First-principles data

Formula  Symmetry  System  Functional  Average surface formation energy [J/m^2]  Tensile surface stress averaged over both faces and all in-plane directions [N/m]
In₄PtIrBa₂ (001) surface  Amm2  outermost layer Ba, subsurface 2 In and Ir and, on the other side, outermost layer Ba, subsurface 2 In and Pt  r2SCAN  0.67  1.0